Q: What does RPBE on r2SCAN geometries give for a primary Se recoil in Se2 W1 (2H phase, CN = 3 (W), 150-atom supercell, T = 0 K, r2SCAN+rVV10 lattice parameters, v₀ ∥ [-0.11 -0.89 1 -0.55], 104° from a bond axis, miss distance 1.2 Å to the Se atom 4.9 Å ahead, single MD trajectory, 11.9 eV PKA) (remark: not checked against measurements)?
A: The stored energy E_stored of the displacement damage after structural relaxation is 6.65 eV.

Q: What does r2SCAN molecular dynamics give for a primary N recoil in cubic B1 N1 in F-43m, no. 216 (4 B nearest neighbours, 184-atom supercell at 0 K, initial velocity ~3° from [-1-1-1] and 3° from the vector to one of those neighbours, aimed to miss the B atom 1.6 Å ahead by 0.1 Å) (remark: not checked against measurements; run without spin, though a magnetic state lies lower)?
A: The excess energy of the relaxed damaged cell over the undamaged cell following a recoil of 97.2 eV is 20.23 eV.

Q: What does HSE06 on r2SCAN geometries give for a primary O recoil in Ga1 In1 O4 Zn1 (layered, Ga/Zn-ordered structure, axes b < a < c, bonded to 3 In and 1 Zn, 182-atom cell at 0 K, kicked along [-0.74 1 -0.52], 51° from pointing at a bonded neighbour, on a line that passes 0.7 Å from the Ga atom 3.8 Å ahead, one trajectory after a recoil of 17.2 eV) (remark: not checked against measurements; may depend on the k-points and the cell's size)?
A: The stored energy E_stored of the displacement damage after structural relaxation is 6.18 eV.

Q: What does r2SCAN meta-GGA give for a primary Ga recoil in ordered In0.5Ga0.5As (CuAu-ordered zinc blende, 4 As nearest neighbours, 144-atom supercell at 0 K, recoil along [0.79 -1 -0.08], 30° from the nearest bond direction, impact parameter 0.6 Å to the Ga atom 4.1 Å ahead, single trajectory, 13.1 eV recoil energy) (remark: not checked against measurements)?
A: The stored energy E_stored of the displacement damage after structural relaxation is 4.66 eV.

Task: estimate the r2SCAN molecular dynamics result for a primary W recoil in S2 W1 (2H, struck atom bonded to 6 S, 150-atom supercell, T = 0 K, r2SCAN+rVV10 lattice, kick direction near 3° off [10-10], 65° from pointing at a bonded neighbour, straight-line path 1.4 Å from the W atom 2.8 Å in front) (remark: not checked against measurements).
Answer: excess energy of the relaxed damaged cell over the undamaged cell following a recoil of 35.7 eV 10.08 eV and excess energy of the relaxed damaged cell over the undamaged cell following a recoil of 106 eV 10.08 eV

Task: estimate the r2SCAN meta-GGA result for a recoiling O atom in Si2N2O (sinoite structure, axes c < b < a, bonded to 2 Si, 200-atom cell at 0 K, kicked about 3° off [010], 74° from pointing at a bonded neighbour, on a line that passes 1.6 Å from the Si atom 0.4 Å ahead, one trajectory after a recoil of 18.8 eV) (remark: not checked against measurements).
Answer: stored energy E_stored of the displacement damage after structural relaxation 8.54 eV

Task: estimate the RPBE on r2SCAN geometries result for a primary Mo recoil in Mo1 S2 (2H polytype, 6-fold S-coordinated, 150-atom supercell at 0 K, r2SCAN+rVV10 lattice constants, recoil along [0.69 0.31 -1 -0.51], 31° from the nearest bond direction, impact parameter 1.2 Å to the S atom 2.1 Å ahead, single trajectory at a 22.6 eV recoil) (remark: not checked against measurements).
Answer: stored energy E_stored of the displacement damage after structural relaxation 8.43 eV

Task: estimate the RPBE on r2SCAN geometries result for a primary O recoil in cubic Mg1 O1 in Fm-3m, no. 225 (6-fold coordinated by Mg, 184 atoms in the cell, 0 K, knock-on direction ≈3° from [211] and 33° from an outward bond vector, Mg atom 1.8 Å ahead and 1.1 Å off that line, one run with recoil energy 42.8 eV) (remark: not checked against measurements).
Answer: stored energy E_stored of the displacement damage after structural relaxation 9.92 eV

Task: estimate the RPBE on r2SCAN geometries result for a primary As recoil in cubic Al1 As1 in F-43m, no. 216 (4-fold coordinated by Al, 144 atoms in the cell, 0 K, knock-on direction ≈3° from [111] and 68° from an outward bond vector, Al atom 4.2 Å ahead and 2.1 Å off that line, one run with recoil energy 14.3 eV) (remark: not checked against measurements).
Answer: stored energy E_stored of the displacement damage after structural relaxation 4.58 eV

Task: estimate the RPBE on r2SCAN geometries result for a recoiling F atom in AlF3 (α-AlF3 structure, bonded to 2 Al, 176-atom cell at 0 K, kicked along [-0.74 -0.26 1 0.58], 97° from pointing at a bonded neighbour, on a line that passes 0.1 Å from the F atom 2.9 Å ahead, one trajectory after a recoil of 24.8 eV) (remark: not checked against measurements).
Answer: stored energy E_stored of the displacement damage after structural relaxation 5.60 eV